We ran G0W0@ωB97X-D3(BJ)//ωB97X-D3(BJ) on gaseous AlH2I (name: dihydridoiodoaluminium) (remark: not checked against measurements) and found that its IE of occupied level 2, numbered from the top with degenerate levels merged is 10.3 eV, its IE of occupied level 3, numbered from the top with degenerate levels merged is 11.4 eV, its IE of occupied level 4, numbered from the top with degenerate levels merged is 12.0 eV, its IE of occupied level 5, numbered from the top with degenerate levels merged is 14.9 eV and its IE of occupied level 6, numbered from the top with degenerate levels merged is 21.2 eV.

When gaseous AlH3(CO) (name: carbonyltrihydridoaluminium) is calculated with G0W0@ωB97X-D3(BJ)//ωB97X-D3(BJ) (remark: not checked against measurements), the IE of occupied level 2, numbered from the top with degenerate levels merged is 13.4 eV, the IE of occupied level 3, numbered from the top with degenerate levels merged is 17.4 eV, the IE of occupied level 4, numbered from the top with degenerate levels merged is 18.3 eV, the IE of occupied level 5, numbered from the top with degenerate levels merged is 21.1 eV and the IE of occupied level 6, numbered from the top with degenerate levels merged is 37.4 eV.